Simulation summary

filled skutterudite BaOs4Sb12; r²SCAN; DOS at the Fermi level (SOC included): 0.65 per eV per atom
VBO3 in P21/m; r2SCAN+U; mean Bader atomic volume of vanadium: 8.1 Å3; mean Bader atomic volume of boron: 1.5 Å3; mean Bader atomic volume of oxygen: 12.6 Å3